Sn2GeSi3N8 in R3m, In substituting for Sn (6-fold site), 1 in 4 by mBEEF → total spin magnetic moment of the cell 1 μ_B, max. atomic spin moment m_s 0.128 μ_B